First-principles data

According to HSE06 on r²SCAN+rVV10 geometries, layered hexagonal (held flat) Al0.75Sc0.25N with Gd on 16.7% of the cation sites (stress-free, one quasi-random Al28Sc12Gd8N48 cell) (remark: this method missed its lab check; 4f levels left out) has a calculated electronic band gap (counting any defect levels) of 2.29 eV.